Calculated properties

GGA-PBEsol run on Z-phase TaCrN (P4/nmm) finished: D(E) averaged from about 0.2 eV below to about 0.2 eV above E_F = 0.363 states/eV per atom, polycrystalline shear modulus in the Voigt-Reuss-Hill approximation = 186.4 GPa, Young's modulus (Voigt–Reuss–Hill average) = 469.5 GPa, elastic stiffness constant C11 = 615.9 GPa, elastic stiffness constant C12 = 271.3 GPa, elastic stiffness constant C13 = 154.6 GPa
r²SCAN run on Mg3Pt3Al2 (P63/mcm), neutral Al vacancy, 32-atom cell finished: D(E) averaged from about 0.4 eV below to about 0.4 eV above E_F = 0.377 states/eV per atom
MACE-MPA-0 (machine-learned potential) run on Ba2Sc2Sb2P (I4/mmm) finished: heat of formation = -1.10 eV atom⁻¹
MS-B86bl run on Sc3P2 (Pnma), (0 1 0)-oriented surface, 7.5 Å film finished: computed electronic band gap = 0.00 eV
r²SCAN run on Mg2TiAu3 (P4/mmm) finished: cell parameter a = 3.159 angstrom, unit-cell parameter c = 10.43 angstrom, density = 10.97 g/cm³, average nearest-neighbor distance ⟨d_NN⟩ = 2.827 angstrom, shortest interatomic distance d_min = 2.824 angstrom
MS1 run on CoPd3 (I4/mmm), Pt substituting for Pd (site 2 of 2), 1 in 24 (remark: doubtful: the result may owe much to the strain of another method's geometry) finished: D(E) averaged from about 0.4 eV below to about 0.4 eV above E_F = 1.241 states/eV per atom, electron spin polarization in an energy window around E_F = -62.23 %, net spin magnetization integrated over the cell = 25.69 μB
HSE run on Y4HfN5 (I4/m) (remark: doubtful: it includes the strain energy of another functional's geometry) finished: heat of formation = -1.91 eV atom⁻¹
GGA-PBEsol run on Mn2Ni3 (C2/m) finished: cell parameter a = 4.237 angstrom, lattice parameter b = 2.445 angstrom, unit-cell parameter c = 10.13 angstrom, density = 9.135 g/cm³, average nearest-neighbor distance ⟨d_NN⟩ = 2.423 angstrom, mean separation ⟨d⟩ between nickel and its 12 closest neighbors = 2.457 angstrom
GGA-PBEsol run on LaYTiO5 (P1), neutral Ti vacancy, 32-atom cell, from the pure elements (remark: doubtful: it relaxed to a cell whose proportions differ from the given one's by over 8%) finished: ΔE_f = 15.20 eV
HSE12 run on Hf3Ti2S5Se5 (Cm), two-dimensional crystal, 2 layers finished: E_vac − E_CBM = 5.15 eV
r²SCAN run on Ti4BiN2S (P-6m2), Ti_Bi^0 center, 32-atom cell, from the pure elements finished: ΔE_f = -0.02 eV
r²SCAN run on YScCS (R3m), Pb_Y center, 1 in 13 finished: cell parameter a = 3.587 angstrom, unit-cell parameter c = 18.50 angstrom, avg. dopant–NN distance (6 neighbors) = 2.761 angstrom, atomic volume change ΔΩ/Ω_0 = 0.262 %
SOGGA run on MgLu2TiO6 (P21/c), (0 1 0)-oriented surface, 8.3 Å film (remark: doubtful: it includes the strain energy of another functional's geometry) finished: specific surface energy = 1.42 J/m^2
r²SCAN run on NiAsS (P213), neutral S-on-As antisite, 24-atom cell finished: D(E) averaged from about 0.4 eV below to about 0.4 eV above E_F = 0.522 states/eV per atom
HISS run on AgGa2Se4 (P-42m) finished: D(E) averaged from about 0.4 eV below to about 0.4 eV above E_F = 0.369 states/eV per atom
r²SCAN run on pyrochlore Tl2Pt2O7, Pb_Tl center, 1 in 8 finished: ΔE_sub = -0.20 eV